Simulation summary

crystal; functional; remark; result
Pnma GdScO3(110) on top of R-3 CaPdF6(01-12); r2SCAN+rVV10 with HSE06 band edges; 4f levels left out; "valence band offset of GdScO3 with respect to CaPdF6 2.91 eV; conduction band offset of GdScO3 with respect to CaPdF6 4.76 eV"
Pm-3m LaCd(110) on F-43m BeTe(110); r2SCAN+rVV10 with HSE06 band edges; this method failed a lab check: a barrier's change between two metals on one substrate; "Schottky barrier to the conduction band 1.01 eV; Schottky barrier to the valence band 1.38 eV"
P6_3/mmc InSe(0001) deposited on C2/c CaAl4O7(100); r2SCAN+rVV10; -; "work of separation W_sep 0.31 J/m2; closest atomic contact across the interface 2.91 angstrom; interface dipole potential 0.10 eV"
P6_3mc BeO(10-10) on top of R-3c GaF3(11-20); r2SCAN+rVV10 with HSE06 band edges; -; "valence band offset of BeO with respect to GaF3 2.06 eV; conduction band offset of BeO with respect to GaF3 3.89 eV"
Pbam PbZrO3(001) (distorted by relaxation) deposited on I4_1/amd Mo2N(001); r2SCAN+rVV10; "it rests on a soft mode; this method missed its lab check"; film k-value (static, out-of-plane) 90.3
F-43m BeTe(110) deposited on R-3m RbSmS2(0001); r2SCAN+rVV10; -; "work of separation W_sep 0.16 J/m2; closest atomic contact across the interface 3.61 angstrom; interface dipole potential 1.37 eV"
La5Si3 on N-terminated diamond(001); r2SCAN with HSE06 band edges; this method failed its lab check; "Schottky barrier to the conduction band 3.44 eV; Schottky barrier to the valence band 1.86 eV"
ScCu2Ga deposited on SiGe(110); r²SCAN; -; specific interface energy γ_i 0.33 J/m2
ZrO2 covered by largely disordered AlBa, interfacial oxygen 2 nm⁻²; r²SCAN; a learned potential made the glass; "work function of the separated electrode 2.527 eV; work of adhesion W_ad for rigid separation 2.920 J/m2"
In(101)/monolayer GeS junction; r2SCAN+rVV10 with HSE06 band edges; this method failed a lab check: a barrier's change between two contacts, against spectra; "Schottky barrier to the conduction band 0.852 eV; Schottky barrier to the valence band 1.547 eV"
P-6m2 LiPd(0001) deposited on Fm-3m ZrN(100); r2SCAN+rVV10; -; "work of separation W_sep 2.58 J/m2; closest atomic contact across the interface 2.71 angstrom; Φ(LiPd) − Φ(ZrN) 3.08 eV"
C2/m As2Te3(100) on Pnma LaAsTe(100); r2SCAN+rVV10; -; "work of separation W_sep 0.98 J/m2; closest atomic contact across the interface 3.11 angstrom; interface dipole potential 2.08 eV"